Calculated properties

We ran r2SCAN meta-GGA on zinc substituted on the Cu sublattice at the symmetric (101)[010] tilt grain boundary in θ-CuAl2 (solute coverage 1.08 atoms/nm²) (remark: not checked against measurements; a lower structure of the clean boundary exists; the solute's site lies off the boundary plane) and found that its segregation energy from the same sort of site in bulk CuAl2 (negative if bound) (most stable site) is -0.02 eV.